DFT results

Compound, Space group, Theory, Remark, Formation energy [eV/atom]
CsRbNa2ZrTiO6, "Amm2, orthorhombic", DFT (LDA), doubtful: it includes the strain energy of another functional's geometry, -2.77